the first transition state in the aqueous cleavage of the In-O bond of In(OH)F(H2O)-OIn(OH)2(H2O) (a cluster model of In2O3) by F⁻, 3 further explicit waters, etchant at 1 mol/L, a path on which the metal first binds the new group; at this point: In-F forms / B3LYP-D4/C-PCM / In–O distance to the leaving group: 2.204 angstrom / unsigned wavenumber of the imaginary mode: 95 cm^-1 / length of the forming In–F bond: 2.902 angstrom / angle between the incoming and leaving groups at the reaction center: 83 degrees
the first intermediate in the aqueous cleavage of the In-O bond of In(OH)2(H2O)-OZn(OH)(H2O)2 (a cluster model of an oxide of In, Ga, Zn or Sn, such as IGZO or ITO) by HCl, 3 further explicit waters, etchant at 1 mol/L, its parts already together, a path on which the metal first binds the new group; at this point: with the bond whole and a new group other than water on the metal / B3LYP-D4/C-PCM / In–O distance to the leaving group: 2.136 angstrom / d(In–Cl) of the new bond: 2.439 angstrom / ∠(new bond, bond to LG): 111 degrees
first transition state in the aqueous cleavage of the In-O bond of [In(OH)3-OSi(OH)3]⁻ (a cluster model of a silicate of In) by HCl, 3 further explicit waters, etchant at 1 mol/L, its parts already together, a path on which the metal first binds the new group; at this point: In-Cl forms / B3LYP-D4/C-PCM / In–O distance to the leaving group: 2.098 angstrom / unsigned wavenumber of the imaginary mode: 64 cm^-1 / length of the forming In–Cl bond: 3.223 angstrom / angle between the incoming and leaving groups at the reaction center: 80 degrees
gaseous InOCl, name: chlorooxoindium / ωB97X-D3(BJ) / r(In-O): 1.821 angstrom / r(In-Cl): 2.254 angstrom / angle between the In–Cl and In–O bonds: 180 degrees